DFT results

Within PBEsol, AlGaInSb3 (P3m1) is found to have an E_f of -0.1 eV atom⁻¹.